DFT results

[r2SCAN+rVV10] amorphous Ta2O5-WO3-TiO2-TeO2 (molar ratio 30.7:26.1:14.4:28.8) (remark: a learned potential made the glass): mass density ρm = 6.341 g/cc, E-modulus = 70.205 GPa, mean cationic coordination number ⟨CN⟩ = 5.135, average distance between bonded atoms = 1.929 Å, ΔEf = -2.502 eV atom⁻¹
[a learned potential] amorphous Se61Ge21Sb18: ρ_mass = 4.618 g/cc, atomic number density = 32.584 atoms/nm³, mean coordination number ⟨r⟩ = 2.687
[r2SCAN+rVV10] amorphous ZnO-In2O3-Ga2O3-SnO2 (molar ratio 74.3:12:7.8:6) (remark: a learned potential made the glass): mass density ρm = 5.929 g/cc, E-modulus = 102.346 GPa, mean cationic coordination number ⟨CN⟩ = 4.608, average distance between bonded atoms = 2.023 Å, ΔEf = -1.682 eV atom⁻¹
[r2SCAN+rVV10] amorphous Si0.91Al0.09O1.7N0.17 (remark: a learned potential made the glass): mass density ρm = 2.305 g/cc, E-modulus = 80.741 GPa, mean cationic coordination number ⟨CN⟩ = 3.995, average distance between bonded atoms = 1.646 Å, ΔEf = -2.762 eV atom⁻¹
[r2SCAN+rVV10] amorphous In2O3-SnO2 (35.1 mol% In2O3, balance SnO2) (remark: a learned potential made the glass): mass density ρm = 6.740 g/cc, E-modulus = 117.605 GPa, mean cationic coordination number ⟨CN⟩ = 5.744, average distance between bonded atoms = 2.112 Å, ΔEf = -1.772 eV atom⁻¹
[r2SCAN+rVV10] amorphous Al64Zn36 oxide (remark: a learned potential made the glass): dens. = 3.84 g/cc
[r2SCAN+rVV10] amorphous Si0.77Y0.23O0.81N0.72 (remark: a learned potential made the glass): dens. = 3.42 g/cc
[r²SCAN] amorphous Fe44Co37B19 (remark: a learned potential made the glass): mass density ρm = 7.821 g/cc, mean coordination = 12.305, average distance between bonded atoms = 2.449 Å, ΔEf = 0.005 eV atom⁻¹